crystal & space group & method & remark & result \\
\hline
tetragonal Tl3BeCl5 & I4/mcm & r²SCAN+rVV10 & - & NN Be–Cl separation 2.03 Å; NN Tl–Cl separation 3.14 Å \\
Ag6IrF12 & R-3 & r2SCAN meta-GGA & - & average Ag Bader charge 0.98 e; average Ir Bader charge 2.13 e; average F Bader charge -0.67 e \\
triclinic EuHP4O12 & P-1 & r2SCAN meta-GGA & - & elastic shear modulus 31.0 GPa; Young modulus 70.9 GPa; Poisson's ratio ν 0.14; ρ_calc 3.36 g/cc; K 27.6 GPa; universal elastic anisotropy index 1.6 \\
tetragonal ZrSnTe & P4/nmm & r2SCAN meta-GGA & metallic, and in good metals electrons carry most of the heat & κ_el at room temperature from the Wiedemann–Franz relation 23 W/(m·K); K/μ 1.52; speed of sound (longitudinal) 4.67 km/s; shear-wave speed c_s 2.76 km/s; v_m 3.06 km/s; Debye temp. 314 K; minimum phonon thermal conductivity 0.67 W/(m·K) \\